Simulation summary

When Li on Si's site in 3C-SiC in F-43m (neutral, 3 unpaired electrons, 1e20 defects/cm³) is calculated with PBEsol (partly with r2SCAN force constants) + T-matrix and Boltzmann transport (remark: the same calculation in r2SCAN missed its lab check; leaves out scattering by the defect's spin or reorientation; may not be converged in the phonon mesh; the change in the bonds probably reaches beyond the atoms calculated; from a small supercell, whose images affect the defect strongly), the 200 K lattice thermal conductivity is 309 W/m·K, the 400 K lattice thermal conductivity is 165 W/m·K and the 600 K lattice thermal conductivity is 118 W/m·K.